Within a learned potential (on structures that it relaxed and DFT didn't), NaP₄N₇ (C2/c) (ion: Na, by: vacancy, directions: 1) is found to have an Em(V_Na) along the lowest-barrier path (MLIP) of 2.55 eV.
Within a learned potential (on structures that it relaxed and DFT didn't), Na₃ScBr₆ (P3̄1c) (ion: Na, by: vacancy, directions: 1) is found to have an Em(V_Na) along the lowest-barrier path (MLIP) of 0.39 eV.